formula, space group, case, functional, volumetric strain [%]
Ruddlesden-Popper Ba₂O₄Zr, #139, at 12 GPa, r2SCAN meta-GGA, -8.042
TiP-type zirconium monoarsenide, #194, at 5 GPa, r2SCAN meta-GGA, -3.620
Mo₂V₃, #166, at 3 GPa, r2SCAN meta-GGA, -1.300
V3S2, I4/mmm, at 6 GPa, r²SCAN+D3(BJ), -7.016
TaPt2SSe5, P3m1, at 2 GPa, r²SCAN+D3(BJ), -5.116
As₂BaHfO₈, #12, at 4 GPa, r2SCAN meta-GGA, -7.989
Al₂Ga₅P₃Sb₄, #160, at 6 GPa, r2SCAN meta-GGA, -7.569
Sn2PtSSe5, P3m1, at 4 GPa, r²SCAN+rVV10, -8.875